Simulation summary

Formula & Symmetry & System & Functional & Remark & Work function [eV] \\
\hline
SnTe3 & P4/mmm & (110)-oriented surface, slab thickness = 15.7 Å & MS-PBEl & doubtful & 4.5 \\
Ir3Pt & R-3m & (11-20)-oriented surface, slab thickness = 6.8 Å & DFT-PBEsol & - & 5.0 \\
Nb2RuAl3 & P6_3/mmc & (10-10)-oriented surface, slab thickness = 8.9 Å & DFT-HSE06 & - & 4.0 \\
ScZrN2 & R-3m & (11-20)-oriented surface, slab thickness = 11.2 Å & DFT-PBEsol & - & 2.7 \\
Ti5PdSb2 & I4/mcm & (101) surface, 11.5 Å film & DFT-PBEsol & - & 4.0 \\
Hf2MoRu & P4/mmm & (110)-oriented surface, slab thickness = 11.4 Å & mBEEF & - & 4.3 \\
PdCu2Sn4 & R-3m & (10-11)-oriented surface, slab thickness = 3.7 Å & DFT-PBEsol & - & 4.5 \\
Hf2Ga2Al & Fdd2 & (100)-oriented surface, slab thickness = 7.0 Å & DFT-r2SCAN & - & 4.0 \\
Hf2GaC & P6_3/mmc & (11-20)-oriented surface, slab thickness = 6.5 Å & DFT-r2SCAN & - & 3.3 \\
MnFe4Ni & Amm2 & (010)-oriented surface, slab thickness = 7.1 Å & DFT-r2SCAN & doubtful & 3.8 \\
CoPt & - & (001) film, about 7 Å thick & DFT-HSE06 & doubtful & 5.3 \\
YWC2 & Pnma & (110)-oriented surface, slab thickness = 7.2 Å & mTASK & - & 3.2 \\
Bi2SbGaTe6 & - & P_Te (site 5 of 6) in a sheet, 1/12 substitution & DFT-HSE06 & doubtful & 5.4 \\
Sr4Mg3 & - & (110) slab, t ≈ 9 Å, outermost Mg atoms replaced with Zn & OFR2 & - & 2.5 \\
PdNi2P & Cmcm & (010)-oriented surface, slab thickness = 8.3 Å & DFT-HSE06 & - & 4.7 \\
L12 TaCo3 & - & (311)-oriented surface, slab thickness = 4.3 Å & DFT-PBEsol & - & 4.5 \\
La2AgCu & P4/mmm & (110) surface, 10.5 Å film & DFT-r2SCAN & - & 2.8 \\
CoAl3 & P4_2/mnm & (100)-oriented surface, slab thickness = 15.5 Å & OFR2 & - & 4.3 \\
MoCo3Al2 & P4/mmm & (101) surface, 7.9 Å film & DFT-r2SCAN & - & 4.1 \\
Ti5CN4 & I4/mmm & (110)-oriented surface, slab thickness = 6.3 Å & DFT-PBEsol & - & 3.1 \\
Au3Ag2CuIn2 & Cm & (010) surface, 7.5 Å film & DFT-HSE06 & - & 4.3 \\
TaPt4 & I4/m & (100) surface, 12.5 Å film & DFT-r2SCAN & - & 5.1 \\
Ta5Fe & P4/mmm & (101)-oriented surface, slab thickness = 6.0 Å & DFT-PBEsol & - & 3.7 \\
Ti3Pd2 & P4/mmm & (110) surface, 6.0 Å film & r2SCAN+rVV10 & - & 4.0 \\
LaRuNiAs2 & P4/nmm & (100)-oriented surface, slab thickness = 4.2 Å & DFT-HSE06 & - & 4.1 \\
Ca2PtAu & P2_1/m & (110)-oriented surface, slab thickness = 10.2 Å & HISS & - & 3.8 \\
La3Pt3P2 & - & (001) slab, ~8 Å thick, indexed on the ordered crystal's axes, outermost Pt replaced by Au & optB86b-vdW & - & 4.0 \\
ScRh3 & Pm-3m & (311)-oriented surface, slab thickness = 4.7 Å & HISS & - & 4.4 \\
MgZrPd2 & Fm-3m & (110)-oriented surface, slab thickness = 11.4 Å & DFT-PBEsol & - & 4.0 \\
Ta2BSe2 & - & P_Se in a sheet, 1/14 substitution & DFT-PBEsol & doubtful & 5.1 \\
Mg4In3Ga2 & - & (110) film, about 8 Å thick (on the ordered crystal's own axes) & DFT-PBEsol & - & 4.0 \\
CaMgYZn & P4mm & (110)-oriented surface, slab thickness = 7.6 Å & DFT (LDA) & - & 3.3 \\